{"formula": "bare TiN(100)", "case": "Br atom (bonded to Ti of the surface) of reacted SiBr4 (split into Br3Si (on Ti) and Br (on Ti)), coverage 0.86 per nm²", "xc": "r²SCAN ΔSCF on r²SCAN+rVV10 geometries", "remark": "not checked against measurements; other products may be lower", "BE(Br 3d5/2) + Φ(adsorbate-free surface) − BE(Br 3d5/2, Br bonded to Si in SiBr4 gas) [eV]": -5.50, "Br 3d5/2 BE shift, initial-state part (adsorbate-free surface WF added, reference: Br bonded to Si in gas-phase SiBr4) [eV]": -3.26, "electronic relaxation part of the work-function-corrected bromine 3d5/2 XPS shift vs. Br attached to Si in SiBr4 vapour (Φ of the adsorbate-free surface added) [eV]": -2.24}
{"formula": "Ir(111), with a quarter layer of O in fcc hollows (2×2)", "case": "Br atom (bonded to Si) of intact adsorbed SiBr4, coverage 0.98 per nm²", "xc": "r²SCAN ΔSCF on r²SCAN+rVV10 geometries", "remark": "not checked against measurements; at best metastable, as a reacted form is lower", "BE(Br 3d5/2) + Φ(adsorbate-free surface) − BE(Br 3d5/2, Br bonded to Si in SiBr4 gas) [eV]": -1.92, "Br 3d5/2 BE shift, initial-state part (adsorbate-free surface WF added, reference: Br bonded to Si in gas-phase SiBr4) [eV]": 0.04, "electronic relaxation part of the work-function-corrected bromine 3d5/2 XPS shift vs. Br attached to Si in SiBr4 vapour (Φ of the adsorbate-free surface added) [eV]": -1.96}